Si–N bond cleavage by HF together with H3O⁺ in the silicon nitride cluster model Si(NH2)2(OH)-N(SiH3)2 in aqueous solution, 3 further explicit waters, etchant at 1 mol/L, its parts already together, associative path by ωB97M-V/SMD//B3LYP-D4 (remark: this method missed its lab check) => electronic energy of the third intermediate relative to the separated reactants (adduct) -188.6 kJ/mol, electronic energy of the fourth transition state relative to the separated reactants (H transfer) -175.0 kJ/mol, electronic energy of the fourth intermediate relative to the separated reactants (adduct) -174.6 kJ/mol, electronic energy of the fifth transition state relative to the separated reactants (2 H transfers) -142.7 kJ/mol, electronic energy of the fifth intermediate relative to the separated reactants (adduct) -197.8 kJ/mol, electronic energy of the sixth transition state relative to the separated reactants (Si-N breaks) -178.7 kJ/mol
hydrolysis of SiF3–OSi(OH)3 (a cluster mimicking SiO2) at the Si–O bond promoted by HF(aq), 3 further explicit waters, etchant at 1 mol/L, associative path by ωB97M-V/SMD//B3LYP-D4 (remark: this method missed its lab check) => electronic energy of the third intermediate relative to the separated reactants (adduct) -37.8 kJ/mol, electronic energy of the fourth transition state relative to the separated reactants (Si-O breaks) -40.2 kJ/mol, electronic energy of the product complex relative to the separated reactants -40.1 kJ/mol
Ge-Si bond oxidation in an aqueous medium with H2O2 as the oxidizing agent (SiGe represented by a Ge(OH)3-SiH3 cluster), 3 further explicit waters, etchant at 1 mol/L, multistep oxidation by ωB97M-V/SMD//B3LYP-D4 (remark: this method missed its lab check) => electronic energy of the third intermediate relative to the separated reactants (with the bond broken and nothing in its place) -56.4 kJ/mol, electronic energy of the fourth transition state relative to the separated reactants (Si-O breaks and H transfer) -49.6 kJ/mol, electronic energy of the fourth intermediate relative to the separated reactants (with the bond broken and nothing in its place) -87.2 kJ/mol, electronic energy of the fifth transition state relative to the separated reactants (Ge-O forms, O-O breaks and H transfer) 23.4 kJ/mol, electronic energy of the product complex relative to the separated reactants -490.9 kJ/mol
reaction in which peracetic acid oxidizes the Ge–Si bond of the SiGe model cluster Ge(OH)3–SiH3 in water, 3 further explicit waters, etchant at 1 mol/L, multistep oxidation by ωB97M-V/SMD//B3LYP-D4 (remark: this method missed its lab check) => electronic energy of the third intermediate relative to the separated reactants (with the bond broken and nothing in its place) -60.5 kJ/mol, electronic energy of the fourth transition state relative to the separated reactants (Ge-O forms, O-O breaks and H transfer) -25.5 kJ/mol, electronic energy of the product complex relative to the separated reactants -500.7 kJ/mol